r2SCAN+rVV10 gives BaBS3 [P2_1/c] a V/N of 28 Å³ per atom.